First-principles data

YTc2O8 in P-3m1; r²SCAN+rVV10; calculated energy gap 0.00 eV